First-principles data

ScCrAs$_2$ [R$\bar{3}$m] by r2SCAN meta-GGA => ħω_p 2.80 eV, rms electron group velocity at E$_F$ 7.17 ×10⁵ m/s, ρλ 46.7 ×10⁻¹⁶ Ω m², min. plasma freq. 2.77 eV, plasma frequency along the direction where it is highest 2.84 eV, electrical resistivity times electron mean free path (ρ·λ) for transport along the best axis 44.9 ×10⁻¹⁶ Ω m²